First-principles data

r²SCAN run on InAlPSb (R3m), neutral P vacancy (next to 4 Al), 32-atom cell, from the pure elements finished: formation energy E_f = 3.7 eV
HISS+SOC run on SrCuInSe3(010) (P2_1/m, monoclinic), 6.1 Å film finished: E_vac − E_VBM = 5.2 eV
HISS run on Pt4LiCu11 (Ama2, orthorhombic), far pair (remark: doubtful: it includes the strain energy of another functional's geometry) finished: energy of the pair relative to the two isolated defects = 0.005 eV
HSE run on Ca4GeS5(100) (I4, tetragonal), 17.7 Å film finished: calculated direct band gap = 3.258 eV
GGA-PBEsol run on KScRu2O6 (Imm2, orthorhombic), substitutional bismuth on the ruthenium site (Bi_{Ru}), 1 in 6 (remark: doubtful) finished: N(E) within ~0.4 eV of EF = 0.542 states/eV per atom, spin polarization near the Fermi level = 1.64 %, total spin magnetic moment of the cell = 4.054 μ_B, largest single-site spin moment (m_max) = 0.992 μ_B
SevenNet-l3i5 (machine-learned potential) run on Hf4Zr4Ir4Co3Ni (P-43m, cubic) (remark: not the ground state) finished: ω_max(Γ) of the simulation cell = 188.5 cm^-1, E_mix (ref. HfZrIrCo and HfZrIrNi, both F-43m) = -3.500 meV/atom
GGA-PBEsol run on Nb4GaTe6Se2 (Imm2, orthorhombic), neutral tellurium-on-selenium antisite defect (Te_{Se}), 26-atom cell (remark: doubtful: the average over energy may be far from the value at the Fermi level itself, and can even change the other way) finished: N(E) within ~0.4 eV of EF = 0.541 states/eV per atom
TASK run on Sc3IrO7 (C2221), neutral Sc interstitial, 44-atom cell (remark: not the ground state) finished: N(E) within ~0.4 eV of EF = 0.137 states/eV per atom, spin polarization near the Fermi level = -90.38 %, total spin magnetic moment of the cell = 5 μ_B, largest single-site spin moment (m_max) = 1.013 μ_B
r²SCAN+D3(BJ) run on ordered In0.625Ga0.375Te0.25Se0.75 (P3m1, trigonal) finished: unit-cell edge length a = 3.998 Å, lattice constant c = 33.61 Å
optB88-vdW run on Mg3Pd (P6_3cm, hexagonal) finished: N(E) within ~0.4 eV of EF = 0.427 states/eV per atom
GGA-PBEsol run on Ca2Au6Sb, slab model of the (10-10) surface, about 11 Å thick (on the ordered crystal's own axes) finished: workfunction = 3.9 eV
MACE-MPA-0 (machine-learned potential) run on BaRu2O6 (Pbam, orthorhombic) finished: V/N = 13 Å^3/atom
LDA run on Ba4NaAgLi2Te4F4 (I-42m, tetragonal) finished: hole effective mass (harmonic mean over directions) = 0.614 m_e
HSE run on Ga2AlAs3(010) (Cc, monoclinic), 6.9 Å film finished: specific surface energy = 0.6 J m-2
r²SCAN run on CaZnCdTeO6 (R3) finished: formation energy from the elements = -1.8 eV per atom
r²SCAN run on NbWMo2 (P4/mmm, tetragonal), neutral molybdenum-on-tungsten antisite defect (Mo_{W}), 32-atom cell finished: avg. 1NN radial relaxation around the defect (+ outward, − inward) = -0.002 Å, greatest distance moved by any host atom = 0.003 Å